Crystal & Symmetry & Case & Functional & Result \\
\hline
Li2PdBr6 & P-31m & sheet, 3 layers & HSEsol & calculated VBM–CBM gap 2.19 eV \\
Rb3BiS4 & I-43m & - & MACE-MPA-0+D3(BJ) (machine-learned potential) & volume 31.6 Å³ per atom \\